When GaAl5P4Sb2 (space group Cm, no. 8) (same cell size and shape as GaAl5P4As2) is calculated with DFT (PBEsol), the electron effective mass is 0.34 electron masses.
We ran r2SCAN meta-GGA on Cs3RhF6 (space group C2/m, no. 12) (remark: doubtful) and found that its electron effective mass is 2.25 electron masses.
When C8H2Cl4O4 (space group C2/m, no. 12) (under 4.5 GPa pressure) is calculated with BEEF-vdW, the electron effective mass is 2.38 electron masses.
When C7H9NO2S (space group P1, no. 1) (under 3 GPa pressure) is calculated with rev-vdW-DF2, the electron effective mass is 1.93 electron masses.